DFT results

We ran DFT (PBEsol) on Ta_Ca (site 2 of 2) in two-layer pseudowollastonite (CaSiO3) (1 in 6) and found that its calculated widest gap near the Fermi level is 3.967 eV and its calculated gap between filled and empty levels is 0.000 eV. We ran WC on BN (space group F-43m) and found that its calculated widest gap near the Fermi level is 4.351 eV and its calculated gap between filled and empty levels is 4.351 eV. Experiment gives it a band gap of 6.0 eV (cubic (zincblende), indirect). When Cs2GeClBr5 (space group I4mm) is calculated with r2SCAN meta-GGA, the calculated widest gap near the Fermi level is 2.915 eV and the calculated gap between filled and empty levels is 1.310 eV. When Pb3Sn2S4Se (space group I4mm) is calculated with HSE06 hybrid DFT (remark: doubtful: the k-points may have missed a band edge, or a crossing of bands), the calculated widest gap near the Fermi level is 0.240 eV and the calculated gap between filled and empty levels is 0.240 eV. We ran HSE06 hybrid DFT on stannite Cu2HgGeS4 (space group I-42m) and found that its calculated widest gap near the Fermi level is 1.124 eV and its calculated gap between filled and empty levels is 1.124 eV. In experiments on Cu2HgGeS4 (high-temperature orthorhombic, Pmn21), the band gap is 1.6 eV. When neutral Al_Ga (site 2 of 3) in Ga6AlAs7 (space group C2) (56-atom cell) is calculated with DFT-LDA, the calculated widest gap near the Fermi level is 0.533 eV and the calculated gap between filled and empty levels is 0.533 eV. We ran BEEF-vdW on CsMnCl3 (space group R3m) and found that its calculated widest gap near the Fermi level is 2.243 eV and its calculated gap between filled and empty levels is 2.243 eV. When Sn4Ge2STe5 (space group P3m1) is calculated with r2SCAN+SOC, the calculated widest gap near the Fermi level is 0.216 eV and the calculated gap between filled and empty levels is 0.216 eV. We ran PBE0 on neutral Vac_F in NaSrVF6 (space group P312) (27-atom cell) (remark: doubtful) and found that its calculated widest gap near the Fermi level is 3.270 eV. When neutral S_i in Pb4SnS4Se (space group Cm) (30-atom cell) is calculated with HSE06 hybrid DFT, the calculated widest gap near the Fermi level is 0.508 eV and the calculated gap between filled and empty levels is 0.508 eV. We ran DFT-LDA on Cs2LiYI6 (space group Fm-3m) and found that its calculated widest gap near the Fermi level is 2.864 eV and its calculated gap between filled and empty levels is 2.864 eV. When Cl_O in Cs2Rb2OBr2 (space group I4/mmm) (1 in 5) is calculated with DFT-LDA, the calculated widest gap near the Fermi level is 0.674 eV and the calculated gap between filled and empty levels is 0.000 eV.